First-principles data

compound & symmetry & theory & result \\
\hline
Sm₃Au₃Bi₄ & I4̄3d, no. 220 & r2SCAN+rVV10 & samarium 5d occupation number per atom 2.2; band center ε_5d − E_VBM of occupied Sm states -2.35 eV; gold 5d occupation number per atom 9.6; band center ε_5d − E_VBM of occupied Au states -4.99 eV; bismuth 6s occupation number per atom 1.7; band center ε_6s − E_VBM of occupied Bi states -10.87 eV \\
Ac₃Os₂O₁₀ & C2/m, no. 12 & r2SCAN & oxygen 2p occupation number per atom 4.7; O 2p-band center vs. EF (occupied states) -3.56 eV \\
TbNiGa₂ & Cmcm, no. 63 & r2SCAN & terbium 5d occupation number per atom 2.2; Tb 5d-band center vs. EF (occupied states) -2.47 eV; nickel 3d occupation number per atom 8.8; Ni 3d-band center vs. EF (occupied states) -2.00 eV; gallium 4s occupation number per atom 1.1; Ga 4s-band center vs. EF (occupied states) -6.63 eV \\
CaGaNbO5 & C2/c & r2SCAN & gallium 4s occupation number per atom 0.4; band center ε_4s − E_VBM of occupied Ga states -5.36 eV; gallium 4p occupation number per atom 0.8; band center ε_4p − E_VBM of occupied Ga states -3.17 eV; niobium 4d occupation number per atom 2.5; band center ε_4d − E_VBM of occupied Nb states -3.49 eV \\